Simulation summary

r²SCAN run on half-Heusler ZrNiGe (space group F-43m), neutral Ni vacancy finished: vacancy-induced change in total magnetic moment = 0.00 μ_B
r²SCAN run on AgCu2Na2KP2 (space group C2/m, No. 12), neutral point defect V_Cu finished: vacancy-induced change in total magnetic moment = 0.81 μ_B
r²SCAN run on Mg2Pd6B (space group Fm-3m), neutral Mg vacancy finished: vacancy-induced change in total magnetic moment = 0.00 μ_B
r2SCAN+U run on VB2O4 (space group C2/c, No. 15), neutral point defect v_V finished: vacancy-induced change in total magnetic moment = 1.01 μ_B
r²SCAN run on Ra3Ge4Se (space group I4/mcm, No. 140), neutral point defect V_Se finished: vacancy-induced change in total magnetic moment = 0.29 μ_B
r²SCAN run on Mo2Mn3NiN6 (space group P-3m1, No. 164), neutral point defect V_N finished: vacancy-induced change in total magnetic moment = 0.27 μ_B
r²SCAN run on LuInZr2N2 (space group P63/mmc), neutral N vacancy finished: vacancy-induced change in total magnetic moment = 0.00 μ_B
r²SCAN run on ZnTa2O6 (space group Pbcn), neutral O vacancy finished: vacancy-induced change in total magnetic moment = 0.00 μ_B